First-principles data

CrTiCN in Cm, +2.4% (001) biaxial strain; GGA-PBEsol; DOS within ~0.4 eV of EF: 0.366 states/eV per atom; largest single-site spin moment (m_max): 1.615 μ_B; E(ε) − E(0): 18.43 meV/atom; avg. in-plane stress (+ = tension): 13.48 GPa
WCuAl10 intermetallic in R-3; r²SCAN; DOS within ~0.4 eV of EF: 0.454 states/eV per atom
Rh5B4 in P63/mmc, -1% uniaxial strain along [11-20]; GGA-PBEsol (remark: doubtful); DOS within ~0.4 eV of EF: 0.327 states/eV per atom
hafnium niobium nitride (Hf5NbN6) in C2/m; GGA-PBE; DOS within ~0.4 eV of EF: 0.303 states/eV per atom